Simulation summary

With DFT-HSE06, we obtain for NbAlBa2O6 (Fm-3m, cubic) a calculated minimum direct energy gap of 4.49 eV and a calculated band gap including spin-orbit coupling of 4.46 eV.
With DFT-HSE06, we obtain for Hg2MgTe3 (Cmc2_1, orthorhombic) a calculated minimum direct energy gap of 1.12 eV, a calculated band gap including spin-orbit coupling of 0.83 eV and a calculated smallest direct gap including spin–orbit coupling (SOC) of 0.83 eV.
Calculations on MnNaAsO4 (Pnma, orthorhombic) with DFT-HSE06 yield a calculated minimum direct energy gap of 3.84 eV.
Calculations on IrHfInO6 (P4_2nm, tetragonal) with DFT-r2SCAN yield a calculated minimum direct energy gap of 0.64 eV and a calculated band gap including spin-orbit coupling of 0.57 eV.
With DFT-HSE06, we obtain for BaTe (Pm-3m, cubic) a calculated minimum direct energy gap of 1.71 eV, a calculated band gap including spin-orbit coupling of 1.42 eV and a calculated smallest direct gap including spin–orbit coupling (SOC) of 1.53 eV.
With r2SCAN+U, we obtain for PbNiSe2O6 (Pnma, orthorhombic) a calculated minimum direct energy gap of 3.70 eV and a calculated band gap including spin-orbit coupling of 3.27 eV.
Calculations on pyrochlore Mn2Gd2O7 with DFT-HSE06 yield a calculated minimum direct energy gap of 2.41 eV.
Calculations on MgPb3Br8 (R-3m, rhombohedral) with r2SCAN+rVV10 yield a calculated minimum direct energy gap of 3.22 eV and a calculated band gap including spin-orbit coupling of 2.69 eV.